Calculations on monoclinic ordered ScSi0.5Ge0.5 [Pm, no. 6] with mBEEF (remark: doubtful: it includes the strain energy of another functional's geometry) yield an alloy formation enthalpy from the Cmcm parent compounds ScSi and ScGe of 14.30 meV/atom.